r²SCAN gives Ta2Si (Pnma, no. 62) an energy of formation of -0.58 eV/atom. Experiment gives Ta2Si (I4/mcm) a formation enthalpy of -127 kJ/mol (298 K).
r²SCAN predicts that Zr36InGe17N18 (P-6m2, no. 187) has a bulk modulus of 165 GPa.
GGA-PBEsol predicts that a Nb5Si3(0001) slab (P6_3/mcm, no. 193) has a work function of 3.72 eV.
HSE predicts that Al15VW8O48 (P312, no. 149) has a density of 6.68 g/cm³ and an energy above competing phases of 73 meV/atom.
r²SCAN gives the (010) surface of W2CoB2 (Immm) (no spin) a surface energy of 3.51 J/m2.
HSE06 (on a learned potential's structures, which DFT didn't relax again where its forces were small, with any size correction from that potential's own relaxations, and in HSE06's lattice) predicts that SrGeTeO6 (P312, no. 149) (remark: here with no correction for the supercell's size) has a migration barrier for interstitial Cu along the easiest path, by HSE06 of 0.445 eV.
r2SCAN+rVV10 gives the (001) surface of Cu2In2Te3S (C2) a surface energy of 0.57 J/m2.
r2SCAN+rVV10 predicts that LiBaPb11 (C2/m, no. 12) has a density of 9.95 g/cm³, an energy above competing phases of 33 meV/atom, a cohesive energy of 3.09 eV/atom and a states at Fermi level of 0.33 per eV per atom.
r²SCAN predicts that Cu16Hg7ReSi8Te24S8 (Cm, no. 8) has a density of 6.27 g/cm³, an energy above competing phases of 105 meV/atom, a cohesive energy of 3.11 eV/atom and a states at Fermi level of 0.04 per eV per atom.
r²SCAN predicts that a Nb2AlB6(30-32) slab (P6/mmm, no. 191) has a surface energy of 1.80 J/m2.
DD-RSH-CAM with spin-orbit coupling gives Rb2TiW3O12 (R-3m, no. 166) a calculated band gap of 4.60 eV.
r2SCAN+rVV10 gives Nb5Te (P2/m, no. 10) (spin polarization neglected) a volume of 18.4 Å³/atom.
r²SCAN gives Al2GeTe (I-42d, no. 122) an electronic permittivity by r2SCAN of 10.07.
r²SCAN gives a FeRh4Si2(1 0 2) slab (Pnma, no. 62) a surface energy of 2.16 J/m2.
r2SCAN+rVV10 gives a SmBiTe3(11-20) slab (R3m, no. 160) a surface energy of 0.67 J/m2.
RPBE predicts that a beta-Mo2N(0 0 1) slab (remark: on (001), O next to Mo, H to Mo and N) has a barrier to splitting gaseous H2O in RPBE of 0.43 eV, a barrier to splitting adsorbed H2O in RPBE of 0.74 eV and a transition-state energy for splitting H2O in RPBE of 0.43 eV.
r²SCAN gives SrCuScS3 (Cmcm, no. 63) a volume of 20.1 Å³/atom.
r²SCAN predicts that orthorhombic MnCoSi (Pnma, no. 62) has a lowest plasma frequency of any direction of 2.77 eV, a highest plasma frequency of any direction of 3.11 eV, a plasma frequency along a of 3.11 eV, a plasma frequency along b of 2.77 eV, a plasma frequency along c of 3.05 eV and a root-mean-square Fermi velocity of 4.35 10⁵ m/s.
r2SCAN+rVV10 predicts that ReB26N27 (Cm, no. 8) has a shear modulus of 93 GPa and a Young's modulus of 229 GPa.
r²SCAN predicts that Ce2Mg6Si3 (P-62m, no. 189) has a density of 3.39 g/cm³, an energy above competing phases of 45 meV/atom, a cohesive energy of 3.25 eV/atom and a states at Fermi level of 0.17 per eV per atom.
r²SCAN gives a dilute Ca impurity in Sc2Hf3N4 (P-3m1, no. 164) a heat of solution of Ca of 0.91 eV, a heat of solution of Ca at saturation of 0.91 eV and a change of volume by one atom of Ca of 3.8 Å³.
r²SCAN gives a ThNiAl(11-21) slab (P-62m, no. 189) an adsorption energy of F by r2SCAN of -2.457 eV.
G0W0 with spin-orbit coupling gives Zr3SnO8 (P2, no. 3) a calculated band gap of 5.68 eV.
r2SCAN+rVV10 predicts that rock-salt CaO (Fm-3m) has an energy of formation of -3.29 eV/atom. When it is measured, the formation enthalpy is -635.09 kJ/mol.
r²SCAN gives a PdPt6Cu(2 1 1) slab (Fm-3m, no. 225) a surface energy of 1.94 J/m2.
r2SCAN+rVV10 gives a Sr3CuGe2(0 0 1) slab (Pnma, no. 62) a work function of 2.96 eV.
HISS predicts that Ga3SiCN3 (Pmn2_1, no. 31) has a calculated band gap by HISS of 4.24 eV and a calculated excess of the least direct gap over the band gap by HISS of 0.00 eV.
r2SCAN+rVV10 predicts that Ta5VC6 (C2/m, no. 12) has a largest atomic moment of 1.05 μB, a magnetisation of 0.00 T, a size of the spin polarisation at Fermi level of 0.00 % and a lead of parallel spins over the best other order of -21 meV per magnetic atom.
r²SCAN predicts that pyrochroite Mn(OH)2 (P-3m1) has a barrier to sliding of 9.15 meV/Å² and a barrier to sliding, at the harder gap if there are two of 9.15 meV/Å².
r2SCAN+U gives CaMn2F6 (I4/mmm) a bulk modulus of 106 GPa.
r²SCAN gives MnCo2Ga4 (P4/mmm, no. 123) a lead of the lowest order, collinear or not, over parallel spins of 2 meV per magnetic atom.
r2SCAN+rVV10 gives the (100) surface of SrBiVO5 (P-1) a surface energy of 0.68 J/m2.